Computed values

Task: estimate the DFT-HSE06 result for the P 2p3/2 core level of Ba₃P₄ (space group Fdd2, #43).
Answer: binding energy from the valence band top 128.07 eV

Task: estimate the DFT-r2SCAN result for the Si 2p core level of silicon dicarbodiimide (space group Pn3̄m, #224) (reference: silicon, in space group 227).
Answer: binding energy from the valence band top 101.53 eV, binding energy shift 2.74 eV, initial state part of the shift 0.30 eV and screening part of the shift 2.44 eV